Computed values

We ran PBEsol on cubic Os₂TiAl (Fm3̄m, cubic) and found that its shear modulus is 117 GPa and its Young's modulus is 305 GPa. When Ba2C12HF (P3m1) is calculated with r²SCAN, the shear modulus is 72 GPa and the Young's modulus is 177 GPa. When tetragonal Li₂CuSi₂ (I4₁/amd, tetragonal) is calculated with PBEsol, the shear modulus is 53 GPa and the Young's modulus is 130 GPa. We ran r²SCAN on monoclinic Ba₂BiAlTe₃Se₂ (P2₁/c, monoclinic) and found that its shear modulus is 15 GPa and its Young's modulus is 37 GPa. When trigonal K₂F (P3̄m1, trigonal) is calculated with r²SCAN, the shear modulus is 4 GPa and the Young's modulus is 10 GPa. When BaIr4B4 (P42/n) is calculated with r²SCAN, the shear modulus is 90 GPa and the Young's modulus is 236 GPa. We ran r2SCAN+rVV10 on rhombohedral AgBi₅Te₂ (R3m, rhombohedral) and found that its shear modulus is 12 GPa and its Young's modulus is 33 GPa. When cubic VW₇ (Im3̄m, cubic) is calculated with r2SCAN+rVV10, the shear modulus is 150 GPa and the Young's modulus is 388 GPa. We ran r²SCAN on orthorhombic W₇N (Amm2, orthorhombic) and found that its shear modulus is 165 GPa and its Young's modulus is 424 GPa. We ran r2SCAN+rVV10 on karrooite (MgTi₂O₅) (Cmcm, orthorhombic) and found that its shear modulus is 79 GPa and its Young's modulus is 208 GPa. In the lab, MgTi2O5 (Cmcm) shows a Young's modulus of 250 GPa (298 K). We ran r²SCAN on tetragonal AuO (I4₁/a, tetragonal) and found that its shear modulus is 37 GPa and its Young's modulus is 100 GPa. When triclinic ordered W₀.₅Mo₀.₅O₃ (P1̄, triclinic) is calculated with r2SCAN+U, the shear modulus is 47 GPa and the Young's modulus is 100 GPa.